Computed values

Q: What does rigid-ion Morse (force field) give for Sr6ZrO8 in Fm-3m?
A: The incompressibility is 71 GPa.

Q: What does PET-OMat-S (machine-learned potential) give for SrIn2P2 in R-3m?
A: The incompressibility is 50 GPa.

Q: What does HSE06 give for ZrTiCo2Si2 in Imma?
A: The incompressibility is 183 GPa.

Task: estimate the HSE06 result for W4CuGa in I422.
Answer: incompressibility 268 GPa